Simulation summary

Task: estimate the SCAN+rVV10 result for La3Al15Hf5O37 [Cc] (remark: doubtful: it includes the strain energy of another functional's geometry).
Answer: formation energy per atom -3.49 eV atom⁻¹

Task: estimate the vdW-DF-cx result for AgSn [P6/mmm, no. 191] (remark: doubtful: it includes the strain energy of another functional's geometry).
Answer: formation energy per atom 0.09 eV atom⁻¹

Task: estimate the DFT-PBEsol result for Li₃TaSe₄ [I-42m, no. 121].
Answer: formation energy per atom -0.95 eV atom⁻¹

Task: estimate the DFT-PBEsol result for Sc₄Ag₂ZnAl [R-3m, no. 166].
Answer: formation energy per atom -0.35 eV atom⁻¹

Q: What does SevenNet-0 (machine-learned potential) give for Cu₃In₄ [C2/m, no. 12]?
A: The formation energy per atom is 0.02 eV atom⁻¹.

Task: estimate the DFT-PBEsol result for RbIrSbO₆ [P312, no. 149] (remark: doubtful).
Answer: formation energy per atom -1.20 eV atom⁻¹

Task: estimate the OFR2 result for Mg₃LiAg₂ [P4/mmm, no. 123].
Answer: formation energy per atom -0.16 eV atom⁻¹

Q: What does DFT-PBEsol give for Cd₇HgSeTe₇ [Pmm2, no. 25]?
A: The formation energy per atom is -0.36 eV atom⁻¹.